DFT results

crystal & symmetry & case & theory & remark & result \\
\hline
RhNi4 & I4/m, No. 87 & (101) surface plane, 9.0 Å film & HSE06 hybrid DFT & doubtful: the cells may be in different spin or electronic states, so their differences needn't come from the stated change & density of states within about 0.2 eV of the Fermi energy 0.255 states/eV per atom; electron spin polarization in an energy window around EF -12.98 %; largest on-site spin moment 1.127 μB \\
ZrMoN2 & Pnma, No. 62 & (010) surface plane, 6.1 Å film & HSE06 hybrid DFT & - & density of states within about 0.2 eV of the Fermi energy 0.309 states/eV per atom \\
Ti3Co5Al2 & P4/mmm & (110) surface, 6.2 Å film & r2SCAN+rVV10 & doubtful & density of states within about 0.2 eV of the Fermi energy 0.603 states/eV per atom; electron spin polarization in an energy window around EF -20.64 %; largest on-site spin moment 1.371 μB \\
Y2CrMoCSi2 & Cm, No. 8 & - & optPBE-vdW & - & density of states within about 0.2 eV of the Fermi energy 0.357 states/eV per atom \\